Cu2Ni3Sn2 (R-3m, rhombohedral) by DFT (PBEsol) -> volume 14 Å³/atom
rock-salt MgO by hybrid DFT (HSE06) -> theoretical bandgap 6.6 eV [lab value: band gap 7.7 eV (approximate)]
CuHg2InTeS3 (P1, triclinic), on the lattice of CuHg2GaTeS3 by DFT (PBEsol) (remark: without LO-TO splitting) -> highest-frequency Γ mode without LO–TO splitting 334 cm^-1
Eu2FeH6 (Fm-3m, cubic), +1% biaxial strain in the (001) plane by MACE-MPA-0 (machine-learned potential) (remark: without LO-TO splitting) -> highest-frequency Γ mode without LO–TO splitting 1607 cm^-1